Computed values

## antipolar orthorhombic (Pbca) Hf₀.₅Zr₀.₅O₂ doped with 6.25 cat.% Y, charge-compensated by oxygen vacancies on 1.56% of the O sites, epitaxial constraint: polar phase (001), biaxial strain +3%, orientation of lowest energy for this phase, 1 SQS, Hf₁₅Zr₁₅Y₂O₆₃
DFT-LDA results
remark: not checked against measurements
ΔE relative to the polar Pca2_1 film: -31.3 meV per formula unit

## clean Ru(0001), reaction Ru(EtCp)2 → C14H17Ru* + H* (by C-H scission; Ru(EtCp)2 = bis(ethylcyclopentadienyl)ruthenium) at a full inhibitor layer of acetylacetone (enol) (bound by Hacac → C5H7O2* + ½ H2; 2.5 per nm²), cell footprint 1.57 nm², gas pressure set to 10 Pa
transition-state theory on r²SCAN+rVV10 results
remark: not checked against measurements; from a constrained structure, not a true saddle; the inhibitors move aside, over an unknown barrier; with estimated vibrations
Arrhenius activation energy of the reaction from the adsorbed state at 250 °C: 0.65 eV
log10 of the attempt frequency for reaction from the adsorbed state in s⁻¹ at 250 °C: 12.8
log k (base 10, k in s⁻¹) for the surface reaction from the adsorbed state at 250 °C: 6.6
log10 of the backward rate constant (s⁻¹) at 250 °C: 7.7
log10 of the reaction probability at 250 °C: -3.7

## ZnInGaO₄ (space group R3m), point defect Sb_Zn, ordered model, q = +1, n_def = 1×10²⁰ cm⁻³, without phonon-carrier scattering
r²SCAN + T-matrix and Boltzmann transport results
remark: this method missed its lab check on dopants that give free carriers; the defect's scattering is probably a little low; the real, disordered material conducts heat much less well
average phonon-defect scattering rate at 0.5 THz due to force-constant changes only: 0.63 ns⁻¹
average phonon-defect scattering rate at 1 THz due to force-constant changes only: 18 ns⁻¹
average phonon-defect scattering rate at 1.5 THz due to force-constant changes only: 300 ns⁻¹
average phonon-defect scattering rate at 2 THz due to force-constant changes only: 170 ns⁻¹
average phonon-defect scattering rate at 3 THz due to force-constant changes only: 65 ns⁻¹
average phonon-defect scattering rate at 4 THz due to force-constant changes only: 53 ns⁻¹

## fragmentation of adsorbed Al(C₂H₅)Br₂ into AlBr₂ and C₂H₅ adspecies on Al-terminated Al₃Ti(110)
harmonic transition-state theory on rev-vdW-DF2 results
remark: this method missed its lab check on barriers
decadic logarithm of the forward rate coefficient in s⁻¹ at 200 °C: 8.8
decadic logarithm of the forward rate coefficient in s⁻¹ at 300 °C: 9.4
decadic logarithm of the forward rate coefficient in s⁻¹ at 400 °C: 9.8
log10 of the reverse rate constant in s⁻¹ at 300 °C, per site at unit coverages: 11.2
log10 of the reactive sticking coefficient at 300 °C: 0.0

## amorphous In-Ga oxide (In:Ga = 2:1), O atom (bonded to 3 In and 1 Ga; 2.76 Å from the defect) at an O vacancy (charge 0; the missing O was bonded to 1 In and 2 Ga; nearest metals Ga at 2.0 Å, In at 2.1 Å, Ga at 2.3 Å, In at 2.4 Å and In at 3.2 Å)
r2SCAN meta-GGA results
remark: such values missed their lab check; a learned potential made the glass; the sign means little, as η is near 1
¹⁷O NMR quadrupolar coupling parameter C_Q: 2.93 MHz
electric field gradient asymmetry parameter: 0.92

## isolated slab with 8 metal-atom layers built from bulk P21/c Hf₀.₅Zr₀.₅O₂ in the (-101) orientation, alternating planes of hafnium and zirconium, lateral lattice allowed to relax, areas as originally cut, pristine surfaces
one-shot HSE06 on r²SCAN+rVV10 orbitals and geometries results
remark: not checked against measurements; the k-mesh can miss a band edge
ionisation energy (mean of both faces): 7.67 eV
EA (average of both surfaces): 1.83 eV
calculated bandgap energy (counting any surface states): 5.84 eV

## otherwise H-covered Si(110), band of the antisymmetric Si-H stretch of SiH3 bonded to Ge (one mode per cell) at the reacting site before the step SiH3* → SiH* + H2(g) (at two bonded surface atoms (Ge-SiH3 and Ge-H)), 1.3 nm² cell
DFT (PBEsol) results
harmonic frequency ω: 2141 cm-1

## breaking of the Si–Cl bond in SiCl(OH)₂-Cl by aqueous OH⁻, 3 more waters included explicitly, 1 mol dm⁻³ etchant, proceeds directly with no adduct
PBE0-D3(BJ)/SMD//B3LYP-D4 results
remark: this method missed its lab check
Δ‡G at 25 °C (greatest increase from the reactants or any preceding local minimum): 54.9 kJ mol⁻¹
lg(k/s⁻¹) per bond from Eyring theory at 25 °C and c(etchant) = 1 mol/L: 3.2

## a-Al₂O₃ surface at a coverage of 7.2 OH/nm², band of the symmetric Si-C stretch of CH3 bonded to Si (mixed with the motion of the slab's own bonds; rock of CH3 bonded to Si; one mode per cell) at the reacting site after the step O-H* + SiMe3(NMe2) → O-SiMe3* + HNMe2, cell area 1.1 nm²
DFT (PBEsol) results
remark: not checked against measurements; one small patch, and a learned potential made the glass; the product may have lower forms; rough, from few k-points
integrated IR absorption intensity per cell, summed over both in-plane polarisations: 7.3 km/mol

## 4H-SiC, nearest-neighbor V_C–P_Si pair, lowest-energy structure taken separately for each charge
HSE06 hybrid DFT results
remark: its two charges lie on unlike sites or axes; it may have changed its form; a charge isn't stable at this strain; not checked against measurements
ε(0/-1) − E_VBM at +2% biaxial (001) strain: 1.748 eV

## gaseous GeCl(NH2), name: amidochlorogermanium
ωB97M-V//ωB97X-D3(BJ) results
remark: not checked against measurements
vertical ionization potential: 9.96 eV
adiabatic ionization energy: 9.52 eV
vertical first electron affinity: 0.03 eV
EA_adiab: 0.50 eV
first VDE of the corresponding monoanion: 1.28 eV

## reaction H2* + F* → HF* + H* on Si-terminated C49-TiSi2(021) (axes a < c < b)
optB88-vdW//rev-vdW-DF2 results
remark: not checked against measurements
ΔE_rxn (species adsorbed separately): 0.80 eV

## amorphous Al₂O₃/amorphous InGaZnO₄ heterostructure, O atom (bonded to 1 H at 0.99 Å, 1 Ga at 1.90 Å and 1 Zn at 1.99 Å; bonded to the added H; 2.2 Å into the amorphous InGaZnO4 from the interface) at a Ga vacancy with added 2 H (charge +1; 2.0 Å into the amorphous InGaZnO4 from the interface) in a stack
HSE06 hybrid DFT results
remark: one small model of the interface; includes a wider rearrangement of the stack; a lower structure may be missing
ground-state IAO charge of O: -0.86 e

## Al(C₂H₅)₃Br* + ScBr₂* -> Al(C₂H₅)₂Br* + Sc(C₂H₅)Br₂* on Al/Sc-terminated Al₃Sc (111)
harmonic transition-state theory on optB88-vdW//rev-vdW-DF2 results
remark: the same calculation in rev-vdW-DF2 missed its lab check on barriers; the saddle is only one stage's, and another may be higher; DFT didn't follow the whole path
log10 of the forward rate coefficient in s⁻¹ per surface site at 200 °C, for unit coverages of the reactants: 8.7
log10 of the forward rate coefficient in s⁻¹ per surface site at 300 °C, for unit coverages of the reactants: 9.2
log10 of the forward rate coefficient in s⁻¹ per surface site at 400 °C, for unit coverages of the reactants: 9.6
log10 of the reverse rate constant in s⁻¹ at 300 °C, per site at unit coverages: 3.2

## gas-phase reaction cyclo[C(CH2CH3)(SiI3)CHCHCHCH] → EtCp + SiI3
a collision-limit estimate on PBE0-D3(BJ) with Lindemann falloff results
remark: not checked against measurements
log k upper limit (base 10, k in s⁻¹) at 300 °C and 100 Pa N₂: -2.1

## amorphous In-Ga-Zn oxide (In:Ga:Zn = 2:1:1), O atom (bonded to 1 In and 2 Ga; 3.35 Å from the defect) at interstitial H (charge +1; as a hydroxyl; nearest metals Ga at 2.4 Å, In at 2.7 Å, In at 2.8 Å, Ga at 2.9 Å and Zn at 3.0 Å)
r2SCAN meta-GGA results
remark: not checked against measurements; a learned potential made the glass; without the cell's charged background, about 0.2 eV higher per unit of positive charge; with the core hole its sign may differ
initial-state oxygen 1s core-electron binding energy minus its mean value in the film without defects: 0.42 eV
initial-state O 1s core-level shift (CLS) from the same atom's binding energy in the pristine structure: 0.06 eV

## CH₃CH₂CHC* dissociation to CH₃CHCHC* + H* on the NiAl(110) surface exposing both Al and Ni
rev-vdW-DF2 results
remark: this method missed its lab check
activation energy from the adsorbed reactant: 1.07 eV

## cyclo[CCCH₂CH₂CCH(O)CH₂CH₂](ads) + O(ads) → cyclo[CCCH₂CH₂CH(O)CCHCH₂](ads) + OH(ads) on Ir(211)
optB88-vdW//rev-vdW-DF2 results
remark: the same calculation in rev-vdW-DF2 missed its lab check
activation barrier with respect to the separately adsorbed reactants: 1.76 eV

## gas-phase reaction RuO4 + SiH3OH → RuO3(OSiH3)(OH), second reactant: a molecular model of a lone silanol, in its smallest model; surface modeled: silica
PBE0-D3(BJ)//ωB97X-D3(BJ) results
remark: not checked against measurements; a species has a lower, rearranged form
enthalpy change of the reaction at 298 K: 89.1 kJ mol⁻¹

## intermediate in the aqueous cleavage of the Si-O bond of Si(OH)3-OC2H5 (a cluster model of deposited SiO2) by acid hydrolysis with H3O⁺, 3 further explicit waters, etchant at 1 mol/L, associative path; at this point: adduct
ωB97M-V/SMD//B3LYP-D4 results
Wiberg bond index (WBI) for the Si-O bond to the departing group: 0.43
IAO charge on the central Si atom: 1.89 e
IAO atomic charge on the departing O atom: -0.56 e

## bixbyite In₂O₃ (space group Ia-3), point defect Oᵢ, charge -2, atom: In with 7 O at 2.14 to 2.38 Å, 2.1 Å from the defect
PBEsol ΔSCF on r²SCAN geometries results
remark: such values missed their lab check, which had only other elements
In 3d binding energy shift with respect to the corresponding site in the pristine bulk: -0.96 eV
In 3d core-level binding energy shift relative to the average over In sites in the perfect crystal: -0.95 eV

## gas-phase dissociative ionization e⁻ + AlMe2(OPh) → AlMe(OPh)⁺ (rearranged) + CH3 + 2 e⁻
ωB97M-V//ωB97X-D3(BJ) results
remark: not checked against measurements
thermochemical threshold at 0 K: 9.86 eV

## gas-phase reaction Hf(CH3CH2NCH3)4 + SiH3OH → Hf(CH3CH2NCH3)3(OSiH3) + CH3CH2NHCH3, second reactant: a molecular model of a lone silanol, in its smallest model; surface modeled: silica
ωB97X-D3(BJ) results
reaction entropy ΔS_r (298 K, 1 bar): 9.6 J/(mol K)
ΔZPVE from reactants to products: 6.0 kJ mol⁻¹

## HfN (space group Fm-3m), O migration by the interstitial mechanism, at the highest saddle for diffusion in three dimensions, O next to 4 Hf and 2 N, host N displaced off the lattice sites
r2SCAN meta-GGA results
lower vibrational energy ħω of O perpendicular to the migration path (host atoms fixed): 76 meV
energy ħω of the higher of the two O modes transverse to the diffusion path (frozen lattice): 97 meV

## [Cu(CH₂N₅)(H₂O)₅]+ in water, octahedral, doublet, ligand bound by 1 ring N; ligand, in any protonation state: 5-aminotetrazolate
ωB97M-V/SMD//B3LYP-D4 with no outer waters results
orbital energy of the HOMO: -9.527 eV
lowest unoccupied molecular orbital (LUMO) energy (state may be diffuse): -0.787 eV
gas-to-solution transfer energy (continuum solvent model): -372.3 kJ mol⁻¹
μ about the COM: 15.27 D

## amorphous SiO₂ with 4.1×10¹⁴ OH/cm², reaction O-H* + SiMe3(NHSiMe3) → O-SiMe3* + SiMe3(NH2) (SiMe3(NHSiMe3) = hexamethyldisilazane), 1.45 nm² supercell
ωB97M-V//r²SCAN+rVV10 results
remark: r2SCAN+rVV10 missed its lab check on barriers; one patch of a glass that a learned potential made; the reference surface relaxed to a lower form; the slab has a lower form
activation energy from the adsorbed state: 0.48 eV
transition-state level, with the zero of energy at the separated reactants: -0.60 eV
max ΔE‡ from a minimum on the path: 0.51 eV

## zinc-blende InP (space group F-43m), F on P's site, neutral, F relaxed off the site, like an interstitial beside a vacancy
r²SCAN + T-matrix and Boltzmann transport results
remark: this method missed its lab check; rough, as an atom is too loosely held to be harmonic
defect density required to reduce the lattice thermal conductivity by 10% at room temperature: 6.4e+17 cm⁻³
defect density required to reduce the lattice thermal conductivity by 50% at room temperature: 1.2e+19 cm⁻³

## encounter complex of WCl₅ and (CH₃)₃CNH₂ in the gas-phase protolysis yielding W((CH₃)₃CNH)Cl₄ and HCl, 2S+1 = 2
ωB97X-D3(BJ) results
entropy with respect to the infinitely separated reactants (298 K, 1 bar): -186.2 J/(mol K)
sum of Hirshfeld charges on the atoms of the first reactant: -0.24 e
fragment spin population of reactant 1: 0.98

## gas-phase oxidative insertion of Rh(cod)(acac) into SiH₂Cl₂ to form RhH(SiHCl₂)(cod)(acac), acac: acetylacetonate, cod: 1,5-cyclooctadiene
r²SCAN-D4//ωB97X-D3(BJ) results
remark: the same calculation in ωB97M-V missed its lab check on activation energies
singlet TS enthalpy relative to isolated reactants (T = 298 K): 1.5 kJ mol⁻¹

## Ne–Hf pair (neutral atoms, isolated), lowest-energy spin-unrestricted solution found
scalar-relativistic r²SCAN results
remark: spin-contaminated, so the true ground state's may differ
2M_S at R = 0.9 Å: 0.00
2M_S at R = 1 Å: 0.00
2M_S at R = 1.1 Å: 0.00
2M_S at R = 1.2 Å: 0.00
2M_S at R = 1.3 Å: 0.00
2M_S at R = 1.4 Å: 0.00

## CHC adsorbed on PtSi(011) with Si termination (axes b < a < c), surface cell area 1.58 nm²
optB88-vdW//rev-vdW-DF2 results
remark: not checked against measurements
mean energy of formation per adsorbate from CH₄(g) and H₂(g) at 0.6 per nm²: 3.41 eV
mean energy of formation per adsorbate from CH₄(g) and H₂(g) at 2.5 per nm²: 3.41 eV
mean energy of formation per adsorbate from CH₄(g) and H₂(g) at 5.1 per nm²: 3.40 eV
mean energy of formation per adsorbate from CH₄(g) and H₂(g) at 6.3 per nm²: 3.59 eV

## amorphous indium gallium zinc oxide with an atomic ratio of In:Ga:Zn = 4:2:3, In atom (bonded to 4 O; to 5 O without the defect; 2.93 Å from the defect) at an O vacancy holding one H (charge +1; as H on metal; the missing O was bonded to 2 In and 1 Ga; nearest metals Ga at 1.6 Å, In at 2.1 Å, In at 2.9 Å, In at 3.1 Å and Ga at 3.2 Å)
LAK on r²SCAN geometries results
remark: such values missed their lab check, which had only other elements; a learned potential made the glass
¹¹⁵In quadrupole coupling C_Q (eQV_zz/h): 251 MHz